| formula | space group | case | functional | density of states within about 0.4 eV of the Fermi level [states/eV per atom] |
|---|---|---|---|---|
| SbBP2 | P3m1 | at 4.5 GPa | DFT (PBEsol) | 0.300 |